DFT results

[r²SCAN, of the electrons alone, at long wavelengths] BaNb2O6 (P4): optical refractive index = 2.242, double refraction = 0.091
[r²SCAN, of the electrons alone, at long wavelengths] RbBiO2 (C2/c): optical refractive index = 1.923, double refraction = 0.319
[r²SCAN, of the electrons alone] pyrite-type RuS2 (Pa-3): optical refractive index = 3.805, double refraction = 0.000
[r²SCAN, of the electrons alone, at long wavelengths] ZnScAlO4 (R3m): optical refractive index = 1.938, double refraction = 0.056
[r²SCAN, of the electrons alone, at long wavelengths] Ra2YSbO6 (Fm-3m): optical refractive index = 2.010, double refraction = 0.000
[r²SCAN, of the electrons alone] Zn2ScNbO6 (R3): optical refractive index = 2.207, double refraction = 0.052
[r²SCAN, of the electrons alone, at long wavelengths] BiHg2F5 (Pmc2_1): optical refractive index = 1.865, double refraction = 0.331
[r²SCAN, of the electrons alone, at long wavelengths] SrBi2Al2O7 (I4/mmm): optical refractive index = 2.348, double refraction = 0.245
[r²SCAN, of the electrons alone, at long wavelengths] Sr4SnW2O12 (R-3): optical refractive index = 2.042, double refraction = 0.087
[r²SCAN, of the electrons alone, at long wavelengths] Ruddlesden-Popper K3Zn2F7: optical refractive index = 1.471, double refraction = 0.007
[r²SCAN, of the electrons alone, at long wavelengths] B3 AlP: optical refractive index = 2.707, double refraction = 0.000 [experimental value: refractive index = 3 (zincblende, 298 K)]
[r²SCAN, of the electrons alone, at long wavelengths] RbNa5B6O12 (C2): optical refractive index = 1.536, double refraction = 0.105
[r²SCAN, of the electrons alone, at long wavelengths] Ra2YPaO6 (Fm-3m): optical refractive index = 2.020, double refraction = 0.000
[PBEsol, of the electrons alone, at long wavelengths] Ra3Al2N4 (Pnna): optical refractive index = 2.655, double refraction = 0.127
[r²SCAN, of the electrons alone, at long wavelengths] Rb2UTiO6 (R3m): optical refractive index = 2.394, double refraction = 0.023
[r²SCAN, of the electrons alone, at long wavelengths] PbSnS2 (Pmc21): optical refractive index = 3.305, double refraction = 0.206
[r²SCAN, of the electrons alone, at long wavelengths] Pb2Cu2Te3 (Pnma): optical refractive index = 4.211, double refraction = 0.460
[r²SCAN, of the electrons alone, at long wavelengths] half-Heusler TiRhSb (F-43m): optical refractive index = 4.159, double refraction = 0.000
[r²SCAN, of the electrons alone, at long wavelengths] La2MoO6 (I41/acd): optical refractive index = 2.052, double refraction = 0.019
[r²SCAN, of the electrons alone, at long wavelengths] BiSbSe2S (P3m1): optical refractive index = 3.816, double refraction = 1.256
[r²SCAN, of the electrons alone, at long wavelengths] AlWO4 (C2/m): optical refractive index = 2.298, double refraction = 0.577
[r²SCAN, of the electrons alone, at long wavelengths] LiV2ReO9 (P3m1): optical refractive index = 1.702, double refraction = 0.243
[PBEsol, of the electrons alone, at long wavelengths] PaO(IO4) (Pna21): optical refractive index = 2.472, double refraction = 0.185
[r²SCAN, of the electrons alone, at long wavelengths] LiTl2YCl6 (Fm-3m): optical refractive index = 1.850, double refraction = 0.000